Computed values

1. AlBP₂ (P3m1, No. 156), -2% uniaxial strain parallel to [112̄0]: PBEsol on HSE06 bands + spin-orbit coupling (remark: doubtful) mean electron mobility transverse to the applied stress at 300 K 908.6 cm²/Vs
2. InN₄Sc₂Y (I4/mmm, No. 139), +2% uniaxial strain parallel to [110]: PBEsol on HSE06 bands + spin-orbit coupling (remark: doubtful) mean electron mobility transverse to the applied stress at 300 K 166.8 cm²/Vs
3. 2H-WSe2 (P63/mmc), +1% uniaxial strain along [11-20]: PBEsol on HSE06 bands + spin-orbit coupling (remark: doubtful) mean electron mobility transverse to the applied stress at 300 K 197.8 cm²/Vs [experimental value: unstrained WSe2 (P63/mmc): electron mobility 100 cm²/(V s)]